Formula  Symmetry  Case  Functional  Remark  Result
rhombohedral AlLaO3  R-3c, #167  Fe_Al, spin state with total moment 3 μB for defect charge +2 and 2 μB for defect charge +1  DD-r2SCAN + one-dimensional multiphonon theory with HSE06 coupling  the spin is unsure; a lower electronic state was found; such values missed their lab check badly, and real capture can be far faster  direct multiphonon capture cross-section at 300 K (hole capture at charge +1) 5.5e-19 cm²
SiO2 on strained Si0.75Ge0.25(001), lattice-matched in-plane to Si  -  Si dangling bond (backed by two Si and one Ge, a model of the Pb1 centre) near the interface, 1.0 Å into the Si0.75Ge0.25 from interface 1, total charge 0, reaction: Si-F + H2O → Si-OH + HF  r2SCAN  one path at one site in one model; a higher saddle may be missing; only H's modes are counted, with one too many at the saddle; not checked against measurements  zero-point correction to the forward barrier (with hydrogen) 0.018 eV; zero-point correction to the forward barrier (with deuterium) 0.013 eV; zero-point correction to the reverse barrier (with hydrogen) 0.039 eV; zero-point correction to the reverse barrier (with deuterium) 0.028 eV; zero-point correction to the reaction energy (with hydrogen) -0.022 eV; zero-point correction to the reaction energy (with deuterium) -0.015 eV
hydrogen-terminated silicon (100)-(2×1) with one hydrogen atom at each end of every dimer  -  band of the symmetric N-C stretch of CH3 bonded to N (mixed with the rock of CH3 bonded to N; one mode per cell) at the reacting site after the step Si-H* + Mo(NtBu)2(NMe2)2 → Si-Mo(NtBu)2(NMe2)* + HNMe2, lateral cell size 1.2 nm²  rev-vdW-DF2  the product may have lower forms  mean length of the stretching bonds 1.460 Å
H in place of one Mo atom 0.6 Å below the Si-terminated Mo3Si(110) surface  -  H sits at the side of the vacancy, whose formation is included  rev-vdW-DF2  -  height of H above the clean surface's top atoms -0.47 Å; displacement of H from the lattice site 1.57 Å; distance from H to the nearest Mo 1.87 Å; Bader charge of H -0.29 e; largest displacement of a host atom 0.07 Å
wurtzite ZnO containing 8.33 at.% beryllium relative to total cations  -  (0001) growth plane, +3% biaxial strain, disorder represented by a single quasi-random Zn44Be4O48 supercell  r2SCAN+rVV10  -  mean Bader charge of Zn 1.29 e; mean Bader charge of Be 1.77 e; mean Bader charge of O -1.33 e
perovskite-phase BaZrO3 with 2 nitrogen substituted for oxygen and 1 oxygen vacancy for every 8 formula units  -  most favorable arrangement found, cell and ions relaxed, space group Pm, pseudo-cubic axes with a ≤ b ≤ c, monodomain fixed-strain response at 0 K  PBEsol  the same calculation in r2SCAN+rVV10 missed its lab check; a very soft mode makes the permittivity uncertain along one axis; functionals disagree on whether it's polar; the cell is polar, so this may be a frozen ferroelectric's response; its symmetry isn't settled  lowest principal static permittivity 47.2; middle principal static permittivity 51.4; lower bound on the highest principal static permittivity 48
zinc-blende GaAs  F-43m  Pt on Ga's site, charge +1, no free-carrier scattering, 1e20 defects/cm³  PBEsol (partly with r2SCAN force constants) + T-matrix and Boltzmann transport  the same calculation in r2SCAN missed its lab check on dopants that give free carriers; the defect's scattering is probably a little low; rough, as its electronic state depends on the k-points; the force constants are rough; sensitive to a small gap between the defect's levels  mean phonon-defect scattering rate (0.5 THz) 0.96 ns⁻¹; mean phonon-defect scattering rate (1 THz) 91 ns⁻¹; mean phonon-defect scattering rate (1.5 THz) 96 ns⁻¹; mean phonon-defect scattering rate (2 THz) 75 ns⁻¹; mean phonon-defect scattering rate (3 THz) 54 ns⁻¹; mean phonon-defect scattering rate (4 THz) 68 ns⁻¹
hydroxylated wurtzite ZnO(0001) (5.6 bridging OH/nm²)  -  Cl atom (bonded to 2 F, and to O of the surface) of intact adsorbed ClF3, adsorbed at an areal density of 0.92/nm²  r2SCAN on r2SCAN+rVV10 geometries  the slab has an unscreened polarization field; partly dissociated, with a bond stretched by over 18%; at best metastable, as a reacted form is lower; a bond of the surface opens; less sure, as electrons probably drifted into a level that the hole pulls down  Bader charge of Cl (with the core hole, counting its charge) 1.06 e; adsorbate's gain of Bader electrons with the core hole (which overstates the charge transfer) 0.70
gaseous NbF4(NCO)  -  name: tetrafluoro(isocyanato)niobium  binary-encounter-Bethe (BEB) theory on G0W0 levels//ωB97X-D3(BJ)  not checked against measurements  electron-impact ionization rate coefficient (Maxwellian electrons, kT = 2 eV) 5.4e-17 m³/s; electron-impact ionization rate coefficient (Maxwellian electrons, kT = 3 eV) 7.7e-16 m³/s; electron-impact ionization rate coefficient (Maxwellian electrons, kT = 5 eV) 7.8e-15 m³/s; electron-impact ionization rate coefficient (Maxwellian electrons, kT = 10 eV) 5.8e-14 m³/s
amorphous In-Zn oxide (In:Zn = 1:1)  -  O atom (bonded to 2 In and 2 Zn at 1.98 to 2.31 Å), defect-free, quenched sample 5  LAK on r2SCAN geometries  such values missed their lab check; a learned potential made the glass  quadrupole coupling C_Q of ¹⁷O 1.54 MHz
interstitial O near the Al2O3/Al0.25Ga0.75N(0001) interface  -  0.9 Å into the amorphous Al2O3 from interface 1, the Ga face, (0001), of Al0.25Ga0.75N against Al2O3, bonded to 3 Al at charge +1, bonded to 3 Al at charge -2  TASK  one site in one model; the defect moves or rebonds away from this site; its depth differs with its charge; the same calculation in HSE06 missed its lab check  effective correlation energy U (charge 0) 0.96 eV
free-standing (001) slab of monoclinic (P21/c) Hf0.5Zr0.5O2 with 6 cation layers  -  planes alternating Hf and Zr, 2×1 in-plane supercell, unpassivated, 2 Sm substituting Hf plus 1 O vacancy per 53 Å² surface cell, dopants in the top cation layer at the lower-vacuum-level face of the undoped film  r2SCAN+rVV10  this method missed its lab check; includes a rearrangement of a face with the dopants in the middle  segregation energy from the film's middle (negative if favorable) -0.831 eV per Sm